{"formula": "low-density amorphous InGaZnO4 (4.75 g/cm³)", "case": "O atom (bonded to 4 Zn; 2.63 Å from the defect) at an O vacancy holding one H (charge -1; as H on metal; the missing O was bonded to 1 In and 2 Ga; nearest metals Ga at 1.6 Å, Ga at 1.8 Å, In at 2.3 Å, Zn at 3.2 Å and Zn at 3.2 Å)", "xc": "DFT (r2SCAN)", "remark": "not checked against measurements; a learned potential made the glass; metals trap two of the electrons, and in HSE06 such forms are almost never as stable as charge +1; without the cell's charged background, about 0.2 eV higher per unit of positive charge; with the core hole its sign may differ", "ΔEB(O 1s, initial state) with respect to the pristine-film O average [eV]": -0.27, "O 1s binding energy shift in the initial-state approximation, relative to the same atom without the defect [eV]": -0.21}